Computed values

[HSE06] triclinic MgCd3S3Se (#1), Cu atom occupying a Cd lattice site (Cu_Cd) (next to 3 S and 1 Se), substituted fraction x = 1/12: lattice parameter a = 4.172 Å, lattice constant b = 7.086 Å, c-axis length = 7.224 Å, average of the 4 shortest interatomic distances from the doping site = 2.360 Å, volume change per atom = -2.018 %
[r2SCAN] monoclinic La2Ti2SiO9 (#12), In atom occupying a Ti lattice site (In_Ti) (site 1 of 2), substituted fraction x = 1/4: lattice parameter a = 17.17 Å, lattice constant b = 5.881 Å, c-axis length = 7.634 Å, average of the 6 shortest interatomic distances from the doping site = 2.108 Å, volume change per atom = 2.420 %
[r2SCAN] rhombohedral magnesium selenide (#160), P atom occupying a Se lattice site (P_Se) (site 3 of 3), substituted fraction x = 1/12: lattice parameter a = 4.193 Å, c-axis length = 31.04 Å, average of the 4 shortest interatomic distances from the doping site = 2.558 Å, volume change per atom = -0.134 %
[r2SCAN] V3Cr4 (R-3), Ti substituting for Cr (next to 8 Cr), 1 in 16: lattice parameter a = 10.85 Å, c-axis length = 5.022 Å, average of the 8 shortest interatomic distances from the doping site = 2.557 Å, volume change per atom = 1.444 %